(0001) surface of β-Si3N4 bearing 6.0 NH2 and 6.0 NH per square nanometer, band of the bend of CH bonded to two C and Ru (mixed with the C-C stretch of CH bonded to two C and Ru; the 3rd highest in wavenumber of 4 such; 2 modes per cell) at the reacting site after the step N-H* + RuCp2 → N-Ru(C5H5)* + CpH, in-plane cell area of 1.5 nm² by r2SCAN+rVV10 (remark: such values missed their lab check in r2SCAN+rVV10; the product may have lower forms) → lowest harmonic frequency in the band 992 cm⁻¹, ν̃_harm of the band's highest-wavenumber component 1006 cm⁻¹
α-cristobalite SiO2(101) slab bearing 4.9 single silanols (≡Si-OH) per square nanometer of surface, band of the rock of CH3 bonded to N (mixed with the antisymmetric N-C stretch of CH3 bonded to N; bend of OH bonded to Si; the 2nd highest in wavenumber of 3 such; 10 modes per cell) at the reacting site after the step O-SiMe3* + Sn(NMe2)4 → O-Sn(NMe2)3* + SiMe3(NMe2) (earlier: SiMe3(NMe2) binds at O-H and loses NMe2 as HNMe2), in-plane cell area of 1.6 nm² by r2SCAN+rVV10 (remark: such values missed their lab check in r2SCAN+rVV10; the product may have lower forms) → lowest harmonic frequency in the band 1072 cm⁻¹, ν̃_harm of the band's highest-wavenumber component 1166 cm⁻¹, harmonic vibrational frequency for an electric field normal to the surface 1106 cm⁻¹, ν̃_harm for in-plane polarised light 1129 cm⁻¹
clean p(2×2)-reconstructed Ge(100) surface with asymmetric dimers, band of the scissor of CH2 bonded to C and N (mixed with the antisymmetric deformation of CH3 bonded to N; antisymmetric deformation of CH3 bonded to C; 4 modes per cell) at the reacting site after the step Hf(NEtMe)4 → Hf(NEtMe)3* + NEtMe*, in-plane cell area of 1.3 nm² by r2SCAN+rVV10 (remark: the product may have lower forms) → lowest harmonic frequency in the band 1452 cm⁻¹, ν̃_harm of the band's highest-wavenumber component 1501 cm⁻¹
clean Ir(111) surface, band of the bend of CH bonded to two C and Ru (the 5th highest in wavenumber of 6 such; 2 modes per cell) at the reacting site after the step RuCp2 → Ru(C5H5)* + C5H5*, in-plane cell area of 1.0 nm² by r2SCAN+rVV10 (remark: such values missed their lab check in r2SCAN+rVV10; the product may have lower forms) → lowest harmonic frequency in the band 889 cm⁻¹, ν̃_harm of the band's highest-wavenumber component 893 cm⁻¹